DFT results

r²SCAN+rVV10 gives Pd3Br2Cl4 [No. 12] a ρ of 4.75 g cm⁻³, an energy relative to competing phases of 41 meV atom⁻¹ and an atomization energy per atom of 2.96 eV/atom.
r²SCAN+D4 gives Rh2TeBr5 [C2/m] a ρ of 5.90 g cm⁻³ and an energy relative to competing phases of 5 meV atom⁻¹.
r²SCAN predicts that Mo4CrGeB2 [I4/mcm] has a ρ of 8.88 g cm⁻³, an energy relative to competing phases of 4 meV atom⁻¹, an atomization energy per atom of 5.60 eV/atom and a N(EF) of 0.57 per eV per atom.
r²SCAN predicts that Cs4IrO4 [C2/m] has a ρ of 5.85 g cm⁻³, an energy relative to competing phases of -72 meV atom⁻¹ and an atomization energy per atom of 3.70 eV/atom.
r²SCAN+rVV10 gives CsV2NSe2 [No. 123] a ρ of 5.46 g cm⁻³, an energy relative to competing phases of 57 meV atom⁻¹, an atomization energy per atom of 4.72 eV/atom and a N(EF) of 0.36 per eV per atom.
r²SCAN+rVV10 predicts that Pb2HgF6 [P-62m] has a ρ of 9.48 g cm⁻³, an energy relative to competing phases of 4 meV atom⁻¹ and an atomization energy per atom of 3.64 eV/atom.
r²SCAN gives AgErS2 [No. 109] a ρ of 6.56 g cm⁻³ and an energy relative to competing phases of 19 meV atom⁻¹.
r²SCAN gives NaAg3F4 [No. 221] a ρ of 6.04 g cm⁻³, an energy relative to competing phases of 37 meV atom⁻¹ and an atomization energy per atom of 3.22 eV/atom.
r²SCAN gives CaCoOsSi2 [No. 119] a ρ of 7.16 g cm⁻³, an energy relative to competing phases of -1 meV atom⁻¹, an atomization energy per atom of 5.42 eV/atom and a N(EF) of 0.60 per eV per atom.
PBE predicts that AuIrF8 [P-421m] has a ρ of 4.41 g cm⁻³, an energy relative to competing phases of 14 meV atom⁻¹, an atomization energy per atom of 3.28 eV/atom and a N(EF) of 0.70 per eV per atom.
r²SCAN+U predicts that Lu2CoGaO6 [No. 14] has a ρ of 9.25 g cm⁻³ and an energy relative to competing phases of 29 meV atom⁻¹.
r²SCAN+rVV10 predicts that LuAcS3 [No. 62] has a ρ of 7.00 g cm⁻³ and an energy relative to competing phases of 19 meV atom⁻¹.